| Crystal | Case | Theory | Remark | Electron affinity (EA) [eV] |
|---|---|---|---|---|
| Ge1 Se1 Sn1 Te1 | 2D sheet, -1.6% uniaxial strain along a shortest lattice vector | rSCAN | doubtful | 3.45 |
| TlGaTe2 (thallium gallium telluride) | 2D sheet | HSE06@PBE | doubtful | 3.77 |
| InGaS2 (indium gallium sulfide) | 2D sheet, +1.5% uniaxial strain in its plane, at right angles to a shortest lattice vector | MS2 | doubtful | 4.07 |
| MgSn2O3 (magnesium tin oxide) | 2D sheet | r2SCAN | - | 2.50 |
| W2Mo2S5Se3 | sheet, +1.2% uniaxial strain in its plane, at right angles to a shortest lattice vector | HSE06@PBE | doubtful | 3.42 |
| Ge2 S1 Se1 | 2D sheet, +2.4% biaxial strain in its plane | HSE06@PBE | - | 3.28 |
| Mo2 S1 Se3 | 2D sheet, +1.5% uniaxial strain along a shortest lattice vector | PBEsol | doubtful | 3.82 |
| MgAl2H8 (magnesium aluminum hydride) | 2D sheet, +0.5% biaxial strain in its plane | r2SCAN | - | 2.83 |
| BiInSe3 (bismuth indium selenide) | 2D sheet, -1.6% biaxial strain in its plane | HSE06@PBE | doubtful | 4.68 |
| As1 Sc1 Se2 Te1 | 2D sheet, on the lattice of ScSbSe2Te | PW91 | doubtful | 4.71 |
| CdI2 | sheet, +3% biaxial strain in its plane | PBEsol+D3 | - | 3.67 |
| Ge1 Te1 | 2D sheet | optB88-vdW | - | 3.34 |
| As1 Ge1 Se1 | 2D sheet | PBE+D3(BJ) | - | 3.73 |
| WS2 | sheet | MS2 | - | 3.93 |
| Ga4 S1 Se2 Te1 | 2D sheet | HSE06@PBE | doubtful | 3.71 |
| In2GaTe3 (indium gallium telluride) | 2D sheet, on the lattice of In2GaSe3 | HSE06@PBE | - | 3.50 |
| InGaSeTe | sheet | PBE0@PBE | doubtful | 3.81 |
| Bi2 In1 Sb1 Te6 | 2D sheet, +1.5% biaxial strain in its plane | PBE+D3(BJ) | doubtful | 4.90 |
| WMoS4 (tungsten molybdenum sulfide) | 2D sheet, -2% uniaxial strain along a shortest lattice vector | PBEsol | - | 3.94 |
| In1 S1 Sb1 Te2 | 2D sheet, on the lattice of BiSbSTe2 | HSEsol | doubtful | 5.36 |
| As4 S3 Se3 | 2D sheet, +1% biaxial strain in its plane | PBE+D4 | doubtful | 4.48 |
| InS (indium sulfide) | 2D sheet, on the lattice of InSe | r2SCAN+rVV10 | - | 3.70 |
| Bi2 Ge1 S2 Te2 | 2D sheet | HSE06@PBE | doubtful: the step to a band edge, which was taken from another method's bands, may not hold here | 4.99 |
| HfZrS2Se2 | sheet, +1% biaxial strain in its plane | HSE03 | - | 4.99 |